First-principles data

According to SevenNet-l3i5+D3(BJ) (machine-learned potential), AgAlGa₄S₈ [P4̄2m] has a formation energy per atom of -0.8 eV atom⁻¹.
According to GGA-PBEsol, Ni₂PdSn [Cmcm] has a formation energy per atom of -0.3 eV atom⁻¹.
According to OFR2, LaNiZn₄ [P6̄m2] has a formation energy per atom of -0.3 eV atom⁻¹.
According to r²SCAN, rock-salt scandium monoselenide [Fm3̄m] has a formation energy per atom of -1.8 eV atom⁻¹.
At the GGA-PBEsol level, Br₆KLiSn₂ [R3] shows a formation energy per atom of -1.2 eV atom⁻¹.
At the r²SCAN level, AgRbTe [P6₃/mmc] shows a formation energy per atom of -0.8 eV atom⁻¹.
According to LDA, Hf₃S₅Te₃Zr [P3m1] (remark: doubtful: it includes the strain energy of another functional's geometry) has a formation energy per atom of -1.4 eV atom⁻¹.
As measured, NaAlO2 (Pna21) has a formation enthalpy of -1136 kJ/mol (298 K). According to rVV10, sodium metaaluminate [I4̄2d] has a formation energy per atom of -2.8 eV atom⁻¹.
At the LDA level, Ca6SSe5 [C2/m] shows a formation energy per atom of -2.2 eV atom⁻¹.
Experiment gives ZnTiO3 (R-3) a formation enthalpy of -309.1 kcal/mol (298 K). According to GGA-PBEsol, ilmenite-type ZnTiO3 [R-3] has a formation energy per atom of -2.5 eV atom⁻¹.
According to LDA, Ga₂Ru₃Ta [P4/mmm] has a formation energy per atom of -0.4 eV atom⁻¹.
According to PET-OMat-S (machine-learned potential), YZr3 [P-6m2] has a formation energy per atom of 0.1 eV atom⁻¹.
At the r2SCAN+SOC level, Ba2AuCu2 [R-3m] shows a formation energy per atom of -0.2 eV atom⁻¹.
At the SevenNet-l3i5 (machine-learned potential) level, AuCaP [P6₃/mmc] shows a formation energy per atom of -0.9 eV atom⁻¹.
According to PET-MAD-S 1.6 (machine-learned potential), Zr3ScIn2Al2 [I4mm] has a formation energy per atom of -0.5 eV atom⁻¹.
Measurements on Ga2Te3 (F-43m) find a formation enthalpy of -193 kJ/mol (298 K, calorimetry). According to PET-OMAD-S+D3(BJ) (machine-learned potential), digallium tritelluride [C2/m] has a formation energy per atom of -0.2 eV atom⁻¹.